First-principles data

Within HSE06 ΔSCF, a Si atom (bonded to 2 O at 1.63 to 1.64 Å and 2 Si at 2.28 to 2.33 Å; 1.8 Å from the defect's centre; 0.8 Å into the Si from the interface) at a regular Si-Si bond with added H (charge +1; 1.1 Å into the Si from the interface) in a stack of SiO2 on Si(001) (model 3) (remark: atoms' shifts narrowly missed their lab check; one small model of the interface; the named bond stays whole, and another breaks; the frozen core made Si's shifts 12% too large in test molecules) is found to have a Si 2p binding energy minus its mean over interior atoms of the silicon without the defect of 2.16 eV.

Within PBEsol ΔSCF on HSE06 geometries, a Si atom (bonded to 3 O at 1.62 to 1.68 Å and 1 C at 1.85 Å; 2.6 Å from the defect's centre; 0.9 Å into the amorphous SiO2 from the interface at the C face (000-1) of 4H-SiC) at an O vacancy (charge -1; spin moment 1 μB; 1.7 Å into the amorphous SiO2 from the interface at the C face (000-1) of 4H-SiC) in a stack of 4H-SiC with SiO₂ films on its polar faces (remark: atoms' shifts narrowly missed their lab check; one small model of the interface; the mean of any spin-split line; the frozen core made Si's shifts 12% too large in test molecules) is found to have a ΔEB(Si 2p) relative to the same atom in the defect-free system of -0.70 eV.